First-principles data

Ba2CdAs2 (#72) was studied in r²SCAN, where its formation energy from the elements equals -1.12 eV atom⁻¹. LaBe3H9 (#20) was studied in r²SCAN, where its formation energy from the elements equals -0.21 eV atom⁻¹. K2SrBr4 (#55) was studied in r²SCAN, where its formation energy from the elements equals -2.18 eV atom⁻¹. Ni9As8 (#225) was studied in PBEsol, where its formation energy from the elements equals -0.24 eV atom⁻¹. Within r²SCAN, TlGa5(OH)6F12 (#2) is found to have a formation energy from the elements of -2.11 eV atom⁻¹. Within r²SCAN, Sm5Pt2In (I4/mcm) is found to have a formation energy from the elements of -0.88 eV atom⁻¹. Mn2(TeO3)3 (P212121) was studied in r²SCAN, where its formation energy from the elements equals -1.41 eV atom⁻¹. Na2WO4 (Fddd) was studied in r²SCAN, where its formation energy from the elements equals -2.29 eV atom⁻¹. Measurements on Na2WO4 (Fd-3m) find a formation enthalpy of -370.2 kcal/mol (298 K).